We ran r²SCAN on IrV2C [R-3m, no. 166] and found that its imaginary part of the interband dielectric function at 0.5 eV is 70, its imaginary part of the interband dielectric function at 0.75 eV is 65, its imaginary part of the interband dielectric function at 1 eV is 38, its imaginary part of the interband dielectric function at 1.25 eV is 34, its imaginary part of the interband dielectric function at 1.5 eV is 39 and its imaginary part of the interband dielectric function at 2 eV is 31. We ran r2SCAN+U on InMnO3 [P6_3cm, no. 185] and found that its VB effective density of states at 300 K is 6.1e+20 cm^-3, its energy separation to the next valence band of the same spin is 0.00 eV and its depth of the opposite-spin valence-band top below the VBM is 0.50 eV. When Y2PoSe2 [Immm, no. 71] is calculated with r2SCAN shifted to the HSE06 gap + SOC, the refractive index in the long-wavelength limit is 2.72, the electronic dielectric constant is 7.41, the n at 589 nm is 3.63, the long-wavelength refractive-index anisotropy is 0.337, the double refraction for 589 nm light is 1.274 and the optical absorption edge at 1 μm⁻¹ (direct transitions only) is 2.08 eV. When Hf8Co3Pd [C222] is calculated with r²SCAN, the electric field gradient (EFG) Vzz at palladium nuclei is -5.48 ×10²¹ V/m², the palladium electric field gradient (EFG) asymmetry parameter is 0.48, the magnitude of the Pd quadrupole coupling constant is 87.5 MHz and the position of the highest-frequency peak in the palladium NQR spectrum is 25.2 MHz.